Computed values

| crystal | space group | case | functional | remark | result |
|---|---|---|---|---|---|
| Ba2Mg(BO3)2 | R-3m | CB electrons | HSE06 + SOC | - | Seebeck coefficient α for a doping density of 1e+18/cm³ at room temperature -512 uV/K; Seebeck coefficient α for a doping density of 1e+19/cm³ at room temperature -325 uV/K; Seebeck coefficient α for a doping density of 1e+20/cm³ at room temperature -184 uV/K; Seebeck coefficient α for a doping density of 1e+21/cm³ at room temperature -52 uV/K |
| copper technetium chloride CuTcCl6 | C2/m | - | r²SCAN + SOC | - | copper orbital moment m_orb for the [0.03 1 −0.02] spin direction 0.024 μ_B; technetium orbital moment m_orb for the [0.03 1 −0.02] spin direction -0.017 μ_B; copper orbital moment m_orb for the [0.93 0 1] spin direction 0.025 μ_B; technetium orbital moment m_orb for the [0.93 0 1] spin direction -0.017 μ_B |
| intermetallic Ti3CoIr2 | P4/mmm | - | r²SCAN | - | size of the Ir NMR quadrupolar coupling C_Q 25.6 MHz; frequency of the uppermost Ir NQR line 12.8 MHz |
| kieserite-type FeSO4·H2O | - | calculated at 300 K | r²SCAN+U | - | κ_L 3.3 W/mK; κ_L (isotopically pure) 3.4 W/mK; lattice contribution to the thermal conductivity with 100 nm grains 2.8 W/mK; phonon thermal diffusivity D_ph 1.4 mm²/s; anharmonic linewidth/frequency (heat-capacity-weighted, %) 2.7 |
| La6IO12 | R-3 | - | HSE | - | calculated electronic band gap 1.28 eV |
| intermetallic V4Al5 | C2/m | - | r²SCAN | - | convex hull distance ΔE_hull 68 meV atom⁻¹ |
| V2O3(SeO3)2 | P21/c | Si at the vanadium position, Wyckoff position 4e (0.04, 0.17, 0.43), at the chemical potential limit most favorable to the defect | r²SCAN+rVV10 with HSE06 band edges | further charges may be stable | formation energy ΔE_f with the Fermi level at the center of the bandgap 2.54 eV |
| SrHgRuO5 | P63/m | - | r²SCAN | - | zz component of the Hg electric-field-gradient tensor in its principal axis system -58.4 ×10²¹ V/m²; EFG asymmetry parameter η at the Hg site 0.23; size of the Hg NMR quadrupolar coupling C_Q 546 MHz; frequency of the uppermost Hg NQR line 276 MHz |
| lithium silver germanide Li3Ag2Ge3 | Pn-3m | CB electrons | HSE06 + SOC | - | Seebeck coefficient α for a doping density of 1e+20/cm³ at room temperature -16 uV/K |
| InGeIrO6 | P-31c | - | HSE | - | calculated smallest direct gap 1.08 eV |
| iridium telluride Ir2Te3 | R-3c | - | r²SCAN | - | zz component of the Ir electric-field-gradient tensor in its principal axis system 4.38 ×10²¹ V/m²; EFG asymmetry parameter η at the Ir site 0.00; size of the Ir NMR quadrupolar coupling C_Q 86.4 MHz; frequency of the uppermost Ir NQR line 43.2 MHz |
| intermetallic Fe3Rh2Ir4 | C2/m | - | r²SCAN | - | EFG asymmetry parameter η at the Rh site 0.27 |
| strontium copper silicide Sr2CuSi | Amm2 | - | r²SCAN | - | Cu–Si nearest-neighbor distance 2.36 angstrom; Sr–Cu nearest-neighbor distance 3.11 angstrom; Sr–Si nearest-neighbor distance 3.15 angstrom |
| intermetallic CaIrZnIn | C2/m | 193Ir Mössbauer spectrum | r²SCAN | - | electric quadrupole splitting at the iridium nucleus -0.84 mm/s; zz component of the Ir electric-field-gradient tensor in its principal axis system -5.36 ×10²¹ V/m²; EFG asymmetry parameter η at the Ir site 0.36 |
| HfGeTe | P4/nmm | holes | HSE06 + SOC | - | Seebeck coefficient α for a doping density of 1e+18/cm³ at 900 K 4 uV/K; Seebeck coefficient α for a doping density of 1e+19/cm³ at 900 K 4 uV/K; Seebeck coefficient α for a doping density of 1e+20/cm³ at 900 K 4 uV/K; Seebeck coefficient α for a doping density of 1e+21/cm³ at 900 K 7 uV/K |
| barium magnesium fluoride BaMgF4 | Cmc21 | Fe at the Mg position | r²SCAN with HSE06 band edges | - | transition level ε(-1/-3) measured down from the CBM 0.68 eV |
| quartz-type GaAsO4 | - | p-type carriers | HSE06 + SOC | The holes are so heavy that they may hop rather than move in bands, which the calculation assumes | maximum power factor divided by relaxation time at 900 K 12 ×10¹⁰ W/(m K² s) |
| intermetallic CeYPt2 | Amm2 | - | r²SCAN | - | ⟨q_Bader⟩(Ce) 1.50 e; ⟨q_Bader⟩(Y) 1.75 e; ⟨q_Bader⟩(Pt) -1.62 e |
| strontium iridium antimonide SrIrSb | C2/m | - | r²SCAN+rVV10 | - | zz component of the Ir electric-field-gradient tensor in its principal axis system 28.0 ×10²¹ V/m²; EFG asymmetry parameter η at the Ir site 0.63 |
| C12H12AuClF6N3P | P-1 | - | r²SCAN+rVV10 | - | zz component of the Au electric-field-gradient tensor in its principal axis system 20.1 ×10²¹ V/m²; EFG asymmetry parameter η at the Au site 0.22; size of the Au NMR quadrupolar coupling C_Q 266 MHz; frequency of the uppermost Au NQR line 134 MHz |
| cadmium zinc oxide Cd3ZnO4 | Pmn21 | Mn at the Zn position, growth conditions giving the lowest defect formation energy | r²SCAN with HSE06 band edges | further charges may be stable | formation energy ΔE_f with the Fermi level at the center of the bandgap -1.11 eV |
| tetragonal SrTiO3 | I4/mcm | Ni on Ti's site, in the growth that favours it most | r²SCAN with HSE06 band edges | further charges may be stable; By its imaginary polar vibration the perfect crystal would distort at 0 K, and these numbers are for the undistorted form | formation energy ΔE_f with the Fermi level at the center of the bandgap 0.22 eV |
| Ge2Sb2Se5 | P-3m1 | - | HSE06 + SOC | - | Seebeck coefficient α at 900 K without doping 42 uV/K |
| TcSCl3 | P-1 | - | r²SCAN+rVV10 | - | E_f -0.83 eV per atom |
| 4H-SiC covered by Sc0.8Zr0.2O1.6 | - | - | r²SCAN | a learned potential made the glass | dielectric film density 4.080 g/cm3; ε_inf (insulator) 4.300 |
| gold iridium sulfide AuIrS2 | C2/c | - | r²SCAN | - | size of the Ir NMR quadrupolar coupling C_Q 409 MHz; frequency of the uppermost Ir NQR line 222 MHz |
| body-centered tetragonal In(101) on top of hexagonal CuS(0001) | - | - | r²SCAN+rVV10 | - | work of separation W_sep 0.98 J/m^2; closest atomic contact across the interface 2.75 angstrom; Φ(In) − Φ(CuS) -1.64 eV |
| PbMnIrO6 | P-31c | - | r²SCAN+U shifted to the HSE06 gap | - | α_direct at λ = 589 nm 23 per μm |
| potassium chromium fluoride K2CrF8 | C2/m | - | r²SCAN | - | hole effective mass along b 13 m_0; m*_h,∥c 37 m_0 |
| intermetallic BaRhZn | P4/nmm | - | r²SCAN | - | plasma energy 2.26 eV; v_F,rms 3.53 ×10⁵ m/s; ρ_0λ product 38.0 ×10⁻¹⁶ Ω m²; lowest free-carrier plasma energy 1.99 eV; largest principal value of ω_p 2.38 eV; ρλ product along the best axis 36.8 ×10⁻¹⁶ Ω m² |
| Au8Ge2Bi | C2/m | - | r²SCAN | - | zz component of the Ge electric-field-gradient tensor in its principal axis system 4.47 ×10²¹ V/m² |
| Ca5Te4S | Immm | - | HSE06 + SOC | - | Seebeck coefficient S_a of the undoped material at 900 K 7 uV/K; thermoelectric power of the undoped crystal parallel to the b axis at 900 K -432 uV/K; intrinsic c-axis thermopower at 900 K -528 uV/K |